First-principles data

formula	system	theory	remark	binding energy to a neighbouring Hf vacancy (positive if they attract) [eV]
La at an Hf site in a-Hf41Si11N48	mean over sites	r2SCAN	not checked against measurements; a learned potential made the glass; sites were chosen for an easy hop of the host's atom	0.57